- Au3Al2GaSe6 (C2/m): PET-OMat-S (machine-learned potential) (remark: doubtful: the cells may differ in a second way, such as a distortion that only some of them made, so their differences needn't come from the stated change) enthalpy of mixing ΔH$_{mix}$ from the R$\bar{3}$m end members AuAlSe$_{2}$ and AuGaSe$_{2}$ 0.674 meV atom⁻¹